First-principles data

Mg-doped m-ZrO₂ (space group P21/c), 3.12 cat.% Mg, with 1.56% compensating and 1.56% uncompensated vacancies on the O sites, fully relaxed, single Zr₃₁MgO₆₂ SQS; r2SCAN+rVV10; monoclinic cell angle: 99.2 degrees; cell volume per cation: 34.98 Å3
monoclinic HfO₂, space group P21/c, with Ga on 9.38% and V on 9.38% of cation sites, fully relaxed, single Hf₂₆Ga₃V₃O₆₄ SQS; r2SCAN+rVV10; monoclinic cell angle: 98.0 degrees; cell volume per cation: 33.79 Å3
monoclinic Hf₀.₅Zr₀.₅O₂, space group P21/c, with Y on 6.25% and W on 3.12% of cation sites, fully relaxed, single Zr₁₅Hf₁₄Y₂WO₆₄ SQS; r2SCAN+rVV10; monoclinic cell angle: 99.1 degrees; cell volume per cation: 34.87 Å3